DFT results

When antisite N on the Al sublattice (N_{Al}) in wurtzite AlN (net magnetization 0 μB (q = 0), 1 μB (q = -1), metastable geometry for q = -1) is calculated with HISS (remark: this method missed its lab check), the transition level ε(0/−1) measured from the VBM is 3.41 eV and the transition level ε(0/−1) measured down from the CBM is 3.20 eV.

We ran rev-vdW-DF2 on Se-site Bi in free-standing 2H-MoSe2 single layer (remark: such values missed their lab check) and found that its transition level ε(+1/0) measured from the VBM is -0.17 eV, its transition level ε(+1/0) measured down from the CBM is 1.67 eV, its ε(+1/0) vs. vacuum is -5.71 eV, its transition level ε(0/−1) measured from the VBM is 0.63 eV, its transition level ε(0/−1) measured down from the CBM is 0.86 eV and its ε(0/-1) vs. vacuum is -4.90 eV.

When interstitial Au in rutile SnO2 in P42/mnm is calculated with r2SCAN with HSE06 band edges (remark: a lower state may be missing; spin-orbit coupling matters here, and is left out; less sure for a partly filled d or f shell; an unsure finite-size correction; the host's gap may be too narrow), the transition level ε(+3/+2) measured from the VBM is 1.27 eV and the transition level ε(+3/+2) measured down from the CBM is 1.58 eV.

We ran DFT-HSE06 on Se replacing C (Se_{C}) in 4H-SiC in P6_3mc (hexagonal C site, spin moment 1 μB in charge state +1 and 0 μB in charge state 0) and found that its transition level ε(+1/0) measured from the VBM is 2.74 eV and its transition level ε(+1/0) measured down from the CBM is 0.40 eV.

We ran DFT-r2SCAN on a vacancy–H defect pair (v_{O}–H_{i}) in quartz-type GeO2 (lowest formation energy configuration for each q) (remark: not checked against measurements) and found that its transition level ε(+1/−1) measured from the VBM is 3.72 eV, its linear pressure coefficient of ε(+1/-1) − E_VBM is 5 meV/GPa and its d[EC − ε(+1/-1)]/dP is 36 meV/GPa.

We ran dielectric-dependent range-separated hybrid r2SCAN on Ge_Sn defect in a free-standing 1T-SnSe2 monolayer (remark: one charge is never the lowest in HSE06 (negative U); such values missed their lab check) and found that its transition level ε(+2/+1) measured from the VBM is 0.88 eV, its transition level ε(+2/+1) measured down from the CBM is 1.48 eV and its ε(+2/+1) vs. vacuum is -6.16 eV.

When Te-site C in free-standing 2H-WTe2 single layer is calculated with DFT-HSE06 (remark: the defect holds the carrier little better than the perfect sheet does; such values missed their lab check), the transition level ε(−1/−2) measured from the VBM is 1.77 eV, the transition level ε(−1/−2) measured down from the CBM is -0.24 eV and the ε(-1/-2) vs. vacuum is -3.23 eV.

We ran r2SCAN+rVV10+SOC on Zn on Sn's site in free-standing monolayer SnO (remark: such values missed their lab check) and found that its transition level ε(+2/+1) measured from the VBM is -1.13 eV, its transition level ε(+2/+1) measured down from the CBM is 4.53 eV, its ε(+2/+1) vs. vacuum is -6.99 eV, its transition level ε(+1/0) measured from the VBM is -0.32 eV, its transition level ε(+1/0) measured down from the CBM is 3.73 eV and its ε(+1/0) vs. vacuum is -6.18 eV.

When Ta replacing Al (Ta_{Al}) in YAG (Y3Al5O12) (Wyckoff 16a site, 6-fold coordinated by O, mean neighbour distance 1.92 Å) is calculated with G₀W₀@r2SCAN + r2SCAN relaxation energies (remark: spin-orbit coupling matters here, and is left out; less sure for a partly filled d or f shell; the host's gap may be too narrow; not converged with the cell's size; not checked against measurements), the transition level ε(+2/+1) measured from the VBM is 5.18 eV.

When Na replacing Si (Na_{Si}) in zincblende GeSi is calculated with r2SCAN with HSE06 band edges, the transition level ε(0/−2) measured from the VBM is 0.79 eV and the transition level ε(0/−2) measured down from the CBM is 0.30 eV.

When interstitial Cr in BN in F-43m is calculated with DFT-HSE06 (remark: a lower state may be missing; less sure for a partly filled d or f shell; the host's gap may be too narrow; this method missed its lab check), the transition level ε(+2/+1) measured from the VBM is 1.46 eV, the transition level ε(+2/+1) measured down from the CBM is 4.33 eV, the transition level ε(+1/0) measured from the VBM is 3.00 eV and the transition level ε(+1/0) measured down from the CBM is 2.79 eV.

When Co on Pt's site in free-standing monolayer 1T-PtS2 is calculated with rev-vdW-DF2 (remark: such values missed their lab check), the transition level ε(+1/0) measured from the VBM is -0.30 eV, the transition level ε(+1/0) measured down from the CBM is 2.06 eV, the ε(+1/0) vs. vacuum is -6.87 eV, the transition level ε(0/−1) measured from the VBM is 0.78 eV, the transition level ε(0/−1) measured down from the CBM is 0.98 eV and the ε(0/-1) vs. vacuum is -5.78 eV.

When substrate-free 1L-MoSi2N4 with one adsorbed H atom is calculated with r2SCAN+rVV10+SOC (remark: a shallow level, mostly set by the cell's size; depends on the cell's size; one charge is never the lowest in HSE06 (negative U); such values missed their lab check), the transition level ε(+1/0) measured from the VBM is 1.37 eV, the transition level ε(+1/0) measured down from the CBM is 0.53 eV and the ε(+1/0) vs. vacuum is -4.10 eV.

We ran DFT-HSE06 on Co on Mg's site in MgO in Fm-3m (in its lowest form at each charge) (remark: the spin is unsure; not checked against measurements) and found that its transition level ε(+1/0) measured from the VBM is 1.74 eV, its linear pressure coefficient of ε(+1/0) − E_VBM is 27 meV/GPa and its d[EC − ε(+1/0)]/dP is 37 meV/GPa.

When P replacing Ge (P_{Ge}) in cristobalite-like GeSe2 in I-42d is calculated with DFT-HSE06 (remark: the host's gap may be too narrow; this method missed its lab check), the transition level ε(+1/−1) measured from the VBM is 1.62 eV and the transition level ε(+1/−1) measured down from the CBM is 0.85 eV.

We ran r2SCAN with HSE06 band edges on Pd replacing Hf (Pd_{Hf}) in HfO2 in Pca2_1 (remark: less sure for a partly filled d or f shell; the host's gap may be too narrow) and found that its transition level ε(+1/0) measured from the VBM is 0.81 eV, its transition level ε(+1/0) measured down from the CBM is 5.27 eV, its transition level ε(0/−1) measured from the VBM is 2.10 eV, its transition level ε(0/−1) measured down from the CBM is 3.98 eV, its transition level ε(−1/−2) measured from the VBM is 2.90 eV and its transition level ε(−1/−2) measured down from the CBM is 3.19 eV.

We ran r2SCAN+rVV10 on r2SCAN geometries on Tl interstitial in hydrogenated amorphous silicon nitride (a-SiN:H, 20 at.% H) (averaged over cells with only the lowest-energy site of each counted) (remark: not checked against measurements; the glass is a bond-switching model; the guest binds to a flaw of the glass in some cells) and found that its transition level ε(+3/+1) measured from the VBM is 0.39 eV and its transition level ε(+1/0) measured from the VBM is 2.84 eV.

When B on Sb's site in orthorhombic Sb2Se3 in Pnma (on the 4c site with 6 Se neighbours at a mean 2.95 Å) is calculated with r2SCAN+rVV10 with HSE06 band edges (remark: a charge may not be stable; a lower state may be missing), the transition level ε(0/−2) measured from the VBM is 1.24 eV and the transition level ε(0/−2) measured down from the CBM is 0.17 eV.

When As on Mo's site in 3R-MoS2 in R3m is calculated with DD-RSH-CAM (remark: this method missed its lab check), the transition level ε(0/−1) measured from the VBM is 0.17 eV and the transition level ε(0/−1) measured down from the CBM is 1.21 eV.

We ran DFT-HSE06 on the Si interstitial (Si_{i}) in GaAl7N8 in Cm (atomically ordered alloy) (remark: a lower state may be missing; the host's gap may be too narrow; this method missed its lab check) and found that its transition level ε(+4/+2) measured from the VBM is 2.21 eV, its transition level ε(+4/+2) measured down from the CBM is 3.02 eV, its transition level ε(+2/0) measured from the VBM is 3.42 eV, its transition level ε(+2/0) measured down from the CBM is 1.81 eV, its transition level ε(0/−1) measured from the VBM is 4.18 eV and its transition level ε(0/−1) measured down from the CBM is 1.04 eV.

When Sb on La's site in hexagonal La2O3 in P-3m1 (in its lowest form at each charge) is calculated with DFT-HSE06 (remark: not checked against measurements), the transition level ε(+2/0) measured from the VBM is 2.48 eV, the linear pressure coefficient of ε(+2/0) − E_VBM is -6 meV/GPa and the d[EC − ε(+2/0)]/dP is 12 meV/GPa.

We ran DFT-HSE06 on Pt replacing Si (Pt_{Si}) in beta-Si3N4 (remark: spin-orbit coupling matters here, and is left out; less sure for a partly filled d or f shell; the host's gap may be too narrow) and found that its transition level ε(−2/−3) measured from the VBM is 3.61 eV, its transition level ε(−2/−3) measured down from the CBM is 2.16 eV, its transition level ε(−3/−4) measured from the VBM is 4.35 eV and its transition level ε(−3/−4) measured down from the CBM is 1.42 eV.

We ran DFT-HSE06 on Ir replacing In (Ir_{In}) in zincblende InP in F-43m (remark: spin-orbit coupling matters here, and is left out; less sure for a partly filled d or f shell; a charge may not be stable) and found that its transition level ε(+2/+1) measured from the VBM is 0.26 eV and its transition level ε(+2/+1) measured down from the CBM is 1.16 eV.

We ran DD-RSH-CAM on Cl replacing P (Cl_{P}) in In4AsP3 in P-43m (atomically ordered alloy) and found that its transition level ε(+2/0) measured from the VBM is 1.06 eV and its transition level ε(+2/0) measured down from the CBM is 0.12 eV.